RuPdAs (F-43m), (110) face, 10.1 Å thick layer by DFT-LDA (remark: doubtful: it includes the strain energy of another functional's geometry) -> surface energy γ 1.77 J/m^2